{"formula": "OH-terminated α-cristobalite SiO2(101) (4.9 single silanols/nm²)", "case": "etch step (*O)SiF3 + HF(g) → *OH + SiF4(g) (HF breaking the last Si-O back bond, with a neighbouring group of the surface as the proton's relay; once the site has reacted with 2 HF), periodic surface cell, 1.63 nm² in area", "xc": "HSE06-D3(BJ)//r²SCAN+rVV10", "remark": "r2SCAN+rVV10 missed its lab check on barriers", "activation barrier relative to the adsorbed state [eV]": 1.78, "apparent activation barrier relative to the separated reactants [eV]": 1.12, "reverse reaction barrier with the products still adsorbed [eV]": 1.53}
{"formula": "hydrogen-passivated (2×1) reconstruction of the silicon (001) surface, outside the reaction site", "case": "reaction GeCl2(g) → GeCl2* (addition to dangling bonds; the Ge atom bridges the two sites) at the two atoms of one dimer (bare Si and bare Si), slab model with a 2.36 nm² lateral cell", "xc": "HSE06-D3(BJ)//r²SCAN+rVV10", "remark": "r2SCAN+rVV10 missed its lab check on barriers; a barrierless path may exist; a lower path may exist", "activation barrier relative to the adsorbed state [eV]": 1.44, "relative energy of the transition state (zero = separated reactants) [eV]": -1.04, "barrier for the reverse reaction [eV]": 0.92}